DFT results

When a neutral rhodium antisite on the aluminum site in Hf3Rh2PdAl3 in P31m, No. 157 (calculated in a cell of 27 atoms) is calculated with r²SCAN, the mean outward relaxation of the nearest neighbours around the defect is 0.188 Å and the maximum host-atom displacement is 0.294 Å. When a neutral hafnium antisite on the tin site (site 1 of 3) in HfSn3S4Se4 in P3m1, No. 156 (calculated in a cell of 36 atoms) is calculated with r²SCAN+D3(BJ), the mean outward relaxation of the nearest neighbours around the defect is -0.026 Å and the maximum host-atom displacement is 0.110 Å. When a neutral vacancy on the germanium sublattice (9-fold site) in ZrRh6Ge4 in P-6m2, No. 187 (calculated in a cell of 33 atoms) is calculated with r²SCAN, the mean outward relaxation of the nearest neighbours around the defect is -0.098 Å and the maximum host-atom displacement is 0.209 Å. When a neutral vanadium antisite on the lithium site in LiVN2 in I-42d, No. 122 (calculated in a cell of 40 atoms) is calculated with r²SCAN, the mean outward relaxation of the nearest neighbours around the defect is -0.154 Å and the maximum host-atom displacement is 0.155 Å. When a neutral Ag-on-Al antisite (site 2 of 3) in Ba2Ag3Al4Sn in P-4m2 (30-atom cell) is calculated with r²SCAN, the mean outward relaxation of the nearest neighbours around the defect is 0.097 Å and the maximum host-atom displacement is 0.202 Å. When a neutral lanthanum antisite on the zirconium site in LaZrAs in P4/nmm, No. 129 (calculated in a cell of 24 atoms) is calculated with r²SCAN, the mean outward relaxation of the nearest neighbours around the defect is 0.102 Å and the maximum host-atom displacement is 0.145 Å. When a neutral gallium antisite on the antimony site (site 6 of 6) in ordered Ga0.625Al0.375As0.25Sb0.75 in Pm, No. 6 (calculated in a cell of 32 atoms) is calculated with r²SCAN, the mean outward relaxation of the nearest neighbours around the defect is -0.128 Å and the maximum host-atom displacement is 0.155 Å. We ran r²SCAN on a neutral As vacancy (site 1 of 4) in Ga2PAs in P1 (32-atom cell) and found that its mean outward relaxation of the nearest neighbours around the defect is -0.183 Å and its maximum host-atom displacement is 0.391 Å. When a neutral vacancy on the tantalum sublattice in TaFe2Al in P4/mmm, No. 123 (calculated in a cell of 32 atoms) is calculated with r²SCAN, the mean outward relaxation of the nearest neighbours around the defect is -0.026 Å and the maximum host-atom displacement is 0.115 Å. When a neutral N vacancy (4-fold site) in Li3H3N2 in Pm (32-atom cell) is calculated with GGA-PBEsol, the mean outward relaxation of the nearest neighbours around the defect is -0.336 Å and the maximum host-atom displacement is 0.392 Å. We ran r²SCAN on a neutral Si vacancy in Sc2CoSi2 in P4/mbm (30-atom cell) and found that its mean outward relaxation of the nearest neighbours around the defect is -0.012 Å and its maximum host-atom displacement is 0.195 Å. When a neutral vacancy on the barium sublattice in BaCaCdSb2 in Cmc21, No. 36 (calculated in a cell of 30 atoms) is calculated with r²SCAN, the mean outward relaxation of the nearest neighbours around the defect is 0.021 Å and the maximum host-atom displacement is 0.255 Å. We ran r²SCAN on a neutral vacancy on the arsenic sublattice (site 4 of 5) in ordered In0.875Ga0.125As0.875Sb0.125 in Cm, No. 8 (calculated in a cell of 32 atoms) and found that its mean outward relaxation of the nearest neighbours around the defect is -0.225 Å and its maximum host-atom displacement is 0.652 Å. When a neutral Pt vacancy (site 2 of 3) in Th3Pt4 in R-3 (28-atom cell) is calculated with r²SCAN, the mean outward relaxation of the nearest neighbours around the defect is -0.054 Å and the maximum host-atom displacement is 0.530 Å. When a neutral Y vacancy in Y2AgGa9 in P4/mmm (24-atom cell) is calculated with r²SCAN, the mean outward relaxation of the nearest neighbours around the defect is -0.154 Å and the maximum host-atom displacement is 0.583 Å. When a neutral vacancy on the cadmium sublattice (site 3 of 7) in ordered Cd0.875Zn0.125Se0.125Te0.875 in R3m, No. 160 (calculated in a cell of 48 atoms) is calculated with r²SCAN, the mean outward relaxation of the nearest neighbours around the defect is -0.266 Å and the maximum host-atom displacement is 0.288 Å.